* PbCdSr<sub>4</sub>P<sub>2</sub>As<sub>2</sub> (space group Pm, monoclinic): HSE06 hybrid DFT formation energy from the elements -0.91 eV atom⁻¹
* Mg<sub>2</sub>BaAsSb (space group P3m1, trigonal): vdW-DF cell volume per atom 31.4 Å³/atom
* D03 AlFe<sub>3</sub>, +1% biaxial strain in the (001) plane: HSE06 hybrid DFT net spin moment 2.06 μB per atom; vs measured: unstrained AlFe3 (Fm-3m): saturation moment per atom 1.3 μB
* ZnBeSi<sub>2</sub>Sb<sub>4</sub> (space group I-4, tetragonal): r2SCAN+SOC formation energy from the elements 0.01 eV atom⁻¹